DFT (r2SCAN) gives a Ga atom (bonded to 4 O; 2.88 Å from the defect) at interstitial H (charge +1; as a hydroxyl; nearest metals In at 2.3 Å, Ga at 2.4 Å, In at 2.5 Å, Ga at 2.6 Å and Ga at 2.9 Å) in amorphous InGaZnO4 (remark: not checked against measurements; a learned potential made the glass; without the cell's charged background, about 0.2 eV higher per unit of positive charge; with the core hole its sign may differ) a ΔE_B(Ga 1s, initial state) with respect to the pristine-film Ga average of -0.05 eV and an initial-state contribution to the Ga 1s binding energy shift, referenced to the same atom with no defect present of 0.12 eV.
DFT (r2SCAN) predicts that a Ga atom (bonded to 4 O; 3.88 Å from the defect) at interstitial H (charge -1; as H on metal; nearest metals Ga at 1.6 Å, Ga at 2.0 Å, Ga at 2.7 Å, Ga at 2.8 Å and Ga at 3.2 Å) in amorphous Ga2O3 (remark: not checked against measurements; a learned potential made the glass; usually not the lowest form at this charge; without the cell's charged background, about 0.2 eV higher per unit of positive charge; with the core hole its sign may differ) has a ΔE_B(Ga 1s, initial state) with respect to the pristine-film Ga average of 0.59 eV and an initial-state contribution to the Ga 1s binding energy shift, referenced to the same atom with no defect present of 0.08 eV.